Simulation summary

Compound & Symmetry & System & Theory & Remark & Result \\
\hline
PdV2S2Se4 & C2/m & sheet, 2 layers & rVV10 & - & cleavage energy 0.53 J/m² \\
clinohedrite (CaH2O5SiZn) & - & Cl substitutional on O (site 5 of 5), 1 out of 20 & DFT-PBEsol & - & calculated widest gap near the Fermi level 3.179 eV; calculated gap between filled and empty levels 0.000 eV \\
HfIrNiPt & #47 & Ga substitutional on Pt, 1 out of 8 & PBEsol+DMFT & - & largest lasting moment of a d shell in the paramagnet 0.148 μB; largest instantaneous moment of a d shell 1.032 μB \\
SnGeTe2 & Pm & Pb substituting for Ge (site 2 of 2), 1 in 8 & DFT-HSE06 & doubtful: it includes the strain energy of another functional's geometry & substitution energy -0.81 eV \\
VMo6 & R-3m & (0001) surface, 6.3 Å film & SCAN+rVV10 & - & density of states within about 0.2 eV of the Fermi level 0.918 states/eV per atom \\
AlAuNiZr & #164 & (11-20) facet, 10.6 Å thick film & DFT-HSE06 & doubtful: it includes the strain energy of another functional's geometry & surface energy 1.82 J/m² \\
CuK2Se4V & #70 & (100) facet, 6.9 Å thick film & DFT-HSE06 & doubtful: the run may have ended in a false, metastable or unconverged electronic or spin state & largest spin moment on one atom 2.339 μB \\
YZrAs & P4/nmm & (100) surface, 6.1 Å film & DFT-HSE06 & - & density of states within about 0.2 eV of the Fermi level 0.678 states/eV per atom \\
TiN3Cl3 & P-1 & - & DFT (LDA) & - & calculated widest gap near the Fermi level 2.234 eV; calculated gap between filled and empty levels 2.234 eV \\
PtRh & #141 & (110) facet, 6.8 Å thick film & DFT-PBEsol & - & surface energy 2.55 J/m² \\
Ba3ZnN2O & P4/mmm & Ge substituting for N, 1 in 8 & DFT-HSE06 & - & calculated widest gap near the Fermi level 0.864 eV; calculated gap between filled and empty levels 0.000 eV; net spin moment of the cell 1 μB; largest spin moment on one atom 0.183 μB \\
RhNi3 & Pmmn & (001) surface, 8.8 Å film & DFT-r2SCAN & - & work function 4.79 eV \\
Fe6Ga6Mn & #71 & neutral Ga vacancy (6-fold site), supercell of 26 atoms & DFT-r2SCAN & - & density of states within about 0.4 eV of the Fermi level 0.424 states/eV per atom; spin polarisation near the Fermi level -24.18 %; net spin moment of the cell 31.52 μB; largest spin moment on one atom 3.650 μB \\
GaPdY2 & #11 & Zn substitutional on Pd, 1 out of 8 & DFT-HSE06 & doubtful: the k-mesh, or the interpolation on it, may be too coarse & density of states within about 0.4 eV of the Fermi level 0.442 states/eV per atom \\
Ni3Sb & #139 & (100) facet, 3.7 Å thick film & DFT (LDA) & - & work function 4.65 eV \\
Co4FePt5 & #47 & - & EAM (force field) & without LO-TO splitting & highest zone-center phonon frequency 243 cm⁻¹ \\
C4NZr5 & #71 & - & PET-OMat-S (machine-learned potential) & - & elastic Debye temperature 685.1 K \\
As3BrHg2 & #15 & Al substitutional on Hg, 1 out of 12 & DFT-HSE06 & - & calculated widest gap near the Fermi level 1.357 eV; calculated gap between filled and empty levels 0.000 eV \\
Ga2Pd2YZn & #164 & (11-20) facet, 8.5 Å thick film & rev-vdW-DF2 & doubtful & density of states within about 0.2 eV of the Fermi level 0.481 states/eV per atom \\
As5Ga2In3 & #5 & (100) facet, 14.0 Å thick film & r2SCAN+D3(BJ) & - & calculated band gap 1.13 eV \\
Be2Cd5S4Te4Zn & #8 & - & PBE0 & doubtful: it includes the strain energy of another functional's geometry & energy of mixing from Cd3BeS2Te2 and Zn3BeS2Te2 in the Pm structure -9.269 meV/atom \\
Ba2H2Se & #164 & - & GLLB-SC & - & mean electron effective mass 0.68 electron masses \\
hexagonal close-packed Sn & - & - & DFT-PBEsol & - & density of states within about 0.2 eV of the Fermi level 0.511 states/eV per atom; mean Fermi velocity 12.43 10⁵ m/s \\
F6LiW & #225 & Br substitutional on F, 1 out of 24 & DFT-r2SCAN & - & density of states within about 0.4 eV of the Fermi level 0.953 states/eV per atom \\
BaPPd & #194 & (11-20) facet, 10.4 Å thick film & HISS+SOC & doubtful & density of states within about 0.2 eV of the Fermi level 0.430 states/eV per atom \\
GeRh2SiSr2 & #99 & Ca substitutional on Sr (next to 4 Rh and 4 Si), 1 out of 8 & DFT-HSE06 & - & density of states within about 0.4 eV of the Fermi level 0.407 states/eV per atom \\
Ge3Si4Sn5 & #1 & neutral Si vacancy (next to 1 Si and 3 Sn), supercell of 24 atoms & DFT-HSE06 & - & calculated gap between filled and empty levels 0.000 eV \\
Cu10InLa & #47 & neutral Cu vacancy (site 5 of 5), supercell of 24 atoms & HISS & - & density of states within about 0.4 eV of the Fermi level 0.307 states/eV per atom \\
S4Ta3 & #176 & Se substitutional on S (6-fold site), 1 out of 16 & DFT-PBEsol & - & density of states within about 0.4 eV of the Fermi level 0.362 states/eV per atom \\
C3Mo4Si & #25 & - & HISS & - & density of states within about 0.4 eV of the Fermi level 0.248 states/eV per atom \\
AlGa5N6 & #25 & - & optB88-vdW & - & calculated widest gap near the Fermi level 2.094 eV; calculated gap between filled and empty levels 2.094 eV \\
ZrCoSi & P21/m & (010) surface, 7.5 Å film & DFT-HSE06 & - & calculated band gap 0.00 eV \\